* C on O's site with added F near the interface of amorphous SiO2 on amorphous InGaZnO4 (model 2), 1.9 Å into the amorphous InGaZnO4 from interface 1: HSE (remark: one site in one model; one charge is only metastable; the glass itself may hold the carrier; includes a wider rearrangement of the stack; its depth differs with its charge; this method missed its lab check) defect level (+3/+2) above EV of a-InGaZnO4 3.40 eV